When Cs substituting for Rb in Rb2NaHgF6 in I4/m (10% Cs) is calculated with LDA (remark: doubtful: the average over energy may be far from the value at the Fermi level itself, and can even change the other way), the density of states within about 0.4 eV of the Fermi level is 0.503 states/eV per atom.

We ran PBEsol on CrHf2N3(001) surface in No. 71 (4.6-Å-thick slab) and found that its work function is 3.74 eV.

We ran HSE06 on Co on the Ni site (Co_{Ni}) in α-NiK3O2 (site fraction 1/4) and found that its lattice constant a is 6.039 Å, its lattice constant c is 14.06 Å, its mean distance from the doped site to its 2 nearest neighbours is 1.756 Å and its change in volume per atom is 0.360 %.

When AlNiRh in No. 69 is calculated with PBEsol, the density of states within about 0.4 eV of the Fermi level is 0.701 states/eV per atom.

When NbK3O2S2(110) surface in No. 42 (17.2-Å-thick slab) is calculated with HSE06, the surface energy is 0.27 J/m².

When Cu2ThBa2Se5(010) surface in No. 12 (4.2-Å-thick slab) is calculated with r²SCAN, the electron affinity is 2.54 eV.

When WYO4 in No. 65 is calculated with PBEsol, the elastic Debye temperature is 448.5 K.

When Ti on the Hf site (Ti_{Hf}) in HfYGe in No. 129 (site fraction 1/8) is calculated with optB88-vdW, the density of states within about 0.4 eV of the Fermi level is 0.813 states/eV per atom.

When Nb3Mo3PtAl in R3 is calculated with HSE06, the density of states within about 0.4 eV of the Fermi level is 0.844 states/eV per atom.

We ran r²SCAN on a neutral Ga vacancy (V_{Ga}) (4-fold site) in Ga3Ag4MgSr2 in No. 115 (30-atom supercell, referenced to the pure elements) and found that its formation energy is 1.36 eV.

We ran HSE06 on ordered Hg0.4Zn0.6S0.8Se0.2(100) surface in No. 119 (3.9-Å-thick slab) and found that its surface energy is 0.24 J/m².

We ran PET-MAD-S 1.6 (machine-learned potential) on ZnAgAuPt in No. 99 and found that its shear modulus (Hill average) is 37.73 GPa, its Young's modulus (Hill average) is 102.8 GPa, its elastic constant C11 is 183.5 GPa, its elastic constant C12 is 88.07 GPa, its elastic constant C13 is 108.7 GPa and its elastic constant C33 is 145.9 GPa.

We ran r2SCAN+rVV10 on a sheet of AuCoF6 in P-1 (3 layers) and found that its magnetic moment is 0.50 μB per atom.

When a (010) film of ScZrZn2 (about 14 Å thick ({110} on the underlying cubic axes), with Lu for the outermost Sc) is calculated with SOGGA, the work function is 3.83 eV.

When neutral interstitial Mn (Mn_{i}) in Mn3Cs2Se4 in No. 72 (36-atom supercell, referenced to the pure elements) is calculated with r2SCAN+rVV10 (remark: not the ground state; doubtful: it includes the strain energy of another functional's geometry), the formation energy is 1.20 eV.

When SrCaMoAgO6 in Cm is calculated with r²SCAN, the mean distance from Ca to its 5 nearest neighbours is 2.383 Å and the mean distance from Sr to its 5 nearest neighbours is 2.512 Å.

We ran HISS on LaPd7 in Fm-3m and found that its density of states within about 0.4 eV of the Fermi level is 0.545 states/eV per atom.

When a neutral S-on-Mn antisite in Mn2SCl2 in C2/m (30-atom cell, from the pure elements) is calculated with r²SCAN (remark: doubtful: it includes the strain energy of another functional's geometry), the formation energy is 4.49 eV.

When Ga4Ba(100) surface in No. 139 (11.3-Å-thick slab) is calculated with r²SCAN (remark: doubtful), the density of states within about 0.2 eV of the Fermi level is 0.468 states/eV per atom.

When a neutral S vacancy (site 1 of 3) in Pb8S5Se3 in P-1 (32-atom cell, from the pure elements) is calculated with SevenNet-0 (machine-learned potential), the formation energy is 1.34 eV.

We ran HSE06 on the (10-10) surface of BaPd2Au in R-3m (5.3 Å film) and found that its density of states within about 0.2 eV of the Fermi level is 0.199 states/eV per atom.

When Hf4C2AsSe in No. 187 is calculated with PET-OMAD-S (machine-learned potential), the bulk modulus is 167 GPa.

We ran LDA on Al2PtCo2IrMn2 in No. 115 and found that its density of states within about 0.4 eV of the Fermi level is 0.464 states/eV per atom, its spin polarisation near the Fermi level is 53.31 % and its largest spin moment on one atom is 3.189 μB.

We ran HSE06 on ordered Sc0.5Ga0.5N in No. 8 and found that its computed band gap is 3.01 eV.